When a single N2 molecule in an interstitial position in amorphous 2:1 Ga-Zn oxide is calculated with DD-PBE0 (remark: a learned potential made the glass; not checked against measurements; a lower hop is often missed; one hop doesn't show how mobile it is), the σ(min. single-hop E_a) over void-adjacent sites (N2 migration, q = 0) is 0.54 eV.